DFT results

Y5Ag4Zn (P4/mmm)
functional: r2SCAN meta-GGA
real part of the dielectric function at 633 nm: -3.7
imaginary dielectric function ε2(633 nm): 8.7

YPd2Au5 intermetallic (Pbam)
functional: r2SCAN meta-GGA
real part of the dielectric function at 633 nm: -4.3
imaginary dielectric function ε2(633 nm): 16

barium iridium phosphide BaIrP (Cmce)
functional: r2SCAN meta-GGA
real part of the dielectric function at 633 nm: 8.2
imaginary dielectric function ε2(633 nm): 14

Pd5CuAl4 intermetallic (P4/mmm)
functional: r2SCAN meta-GGA
real part of the dielectric function at 633 nm: -11
imaginary dielectric function ε2(633 nm): 7.5

TiIr (Pm-3m)
functional: r2SCAN meta-GGA
real part of the dielectric function at 633 nm: 12
imaginary dielectric function ε2(633 nm): 16

nickel scandium sulfide NiScS2 (P3m1)
functional: r2SCAN meta-GGA
real part of the dielectric function at 633 nm: 8.2
imaginary dielectric function ε2(633 nm): 11

BaAgAl intermetallic (P2_1/c)
functional: r2SCAN meta-GGA
real part of the dielectric function at 633 nm: -3.9
imaginary dielectric function ε2(633 nm): 14

La2IrCu intermetallic (Amm2)
functional: r2SCAN meta-GGA
real part of the dielectric function at 633 nm: 0.29
imaginary dielectric function ε2(633 nm): 22

Y2Ga3 intermetallic (Fdd2)
functional: r2SCAN meta-GGA
real part of the dielectric function at 633 nm: -0.99
imaginary dielectric function ε2(633 nm): 21

La2Pt3Ga intermetallic (Fmmm)
functional: r2SCAN meta-GGA
real part of the dielectric function at 633 nm: -0.45
imaginary dielectric function ε2(633 nm): 13

hafnium palladium antimonide Hf2Pd9Sb (P4/mmm)
functional: r2SCAN meta-GGA
real part of the dielectric function at 633 nm: 15
imaginary dielectric function ε2(633 nm): 32

Sc4NiGa12 (Im-3m)
functional: r2SCAN meta-GGA
real part of the dielectric function at 633 nm: -4.1
imaginary dielectric function ε2(633 nm): 28